DFT results

r2SCAN+rVV10 on rev-vdW-DF2 geometries run on (001) face of bare monoclinic HfO2, ordered monolayer of the sulfonic acid C6H6O3S (R-SO3H → RSO3* + H*, R = phenyl, H* on a surface anion), 2-molecule cell, 2.53 molecules/nm² (remark: not checked against measurements; the surface may rebuild to a lower form; includes a rearrangement of the surface) finished: reaction energy per molecule (from the uncoated surface and the gas, negative if favourable) = -3.45 eV